crystal; system; method; remark; result
InSb (F-43m) with Mg on 6.25% of the In sites (9.0×10²⁰ cm⁻³); periodic array of neutral dopants, at the undoped r2SCAN+rVV10 lattice, no spin-orbit coupling; r2SCAN meta-GGA; the same calculation in HSE06 missed its lab check; "Burstein–Moss shift of the undoped host at the same hole concentration in the rigid-band approximation 0.615 eV; plasma effective mass of holes (undoped host, rigid bands, same carrier density) 0.400 m_0; ħω_p (unscreened, undoped host in the RBA, equal hole density) 1.76 eV"
MgZnO2 (Pmc21) with Al on 6.25% of the Mg sites (1.3×10²¹ cm⁻³); ordered alloy, periodic array of neutral dopants, at the undoped r2SCAN lattice, no spin-orbit coupling; LAK on r2SCAN geometries; the same calculation in HSE06 missed its lab check; "Burstein–Moss shift of the undoped host at the same electron concentration in the rigid-band approximation 1.094 eV; optical effective mass of the undoped host in the rigid-band approximation at the same electron concentration 0.505 m_0; bare plasma energy for the same number of electrons in the rigid bands of the undoped host 1.90 eV"
wurtzite CdS (P63mc) with I on 1.39% of the S sites (2.8×10²⁰ cm⁻³); periodic array of neutral dopants, at the undoped r2SCAN+rVV10 lattice, no spin-orbit coupling; r2SCAN meta-GGA; the same calculation in HSE06 missed its lab check; "Burstein–Moss shift of the undoped host at the same electron concentration in the rigid-band approximation 0.768 eV; optical effective mass of the undoped host in the rigid-band approximation at the same electron concentration 0.305 m_0; bare plasma energy for the same number of electrons in the rigid bands of the undoped host 1.12 eV"
InSb (F-43m) with Si on 6.25% of the Sb sites (9.0×10²⁰ cm⁻³); periodic array of neutral dopants, at the undoped r2SCAN+rVV10 lattice, no spin-orbit coupling; LAK on r2SCAN geometries; the same calculation in HSE06 missed its lab check; "shift of the absorption edge to higher energy 0.594 eV; hole Drude effective mass 0.409 m_0; unscreened plasma energy ħω_p 1.74 eV"